The reaction Mo(PhEt)2 → Mo(PhEt)* + PhEt (with further changes of bonds; Mo(PhEt)2 = bis(ethylbenzene)molybdenum) on dried amorphous SiO2, with strained, exposed Si and 1.4 free OH per nm² (1.45 nm² cell) was studied in optB88-vdW//r2SCAN+rVV10 (remark: not checked against measurements; one patch of a glass that a learned potential made; the slab has a lower form), where its reaction energy including product desorption, relative to the separated reactants, with the surface annealed equals -0.44 eV. The reaction C4H9S* + H* → BuSH at a full inhibitor layer of butanethiol (bound by BuSH + NH2* → C4H9S* + NH3; 3.8 per nm²) on monoclinic HfO₂(001) (aminated, bridging NH₂: 3.8 nm⁻², bridging OH: 3.8 nm⁻²) (simulation cell cross-section 1.06 nm²) was studied in ωB97M-V//r2SCAN+rVV10 (remark: r2SCAN+rVV10 missed its lab check on layers' densities and losses; the slab has a lower form), where its ΔE_rxn (adsorbed products) equals 0.60 eV, its ΔE_rxn to the separated products equals 1.98 eV and its energy of desorption of the volatile product equals 1.38 eV. The reaction Ru(cymene)(chd) → C16H21Ru* + H* (by C-H scission; Ru(cymene)(chd) = (1,3-cyclohexadiene)(p-cymene)ruthenium) on TiN(111), with a full layer of O in the places of the next N, and H on one O in three (0.93 nm² cell) was studied in r2SCAN+rVV10 (remark: not checked against measurements), where its ΔE, separated reactants → adsorbed products equals 0.72 eV. The reaction HfCl4 → HfCl3* + Cl* at a full inhibitor layer of 1-hexene (bound by BuCHCH2 → C6H11* + ½ H2; 2.7 per nm²) on clean Cu(111) (simulation cell cross-section 1.48 nm²) was studied in rev-vdW-DF2//r2SCAN+rVV10 (remark: not checked against measurements; the inhibitors move aside, over an unknown barrier), where its ΔE, separated reactants → adsorbed products equals -0.62 eV.